DFT-PBE run on LiB2F7 [P2_1, monoclinic] finished: E_f = -2.90 eV/atom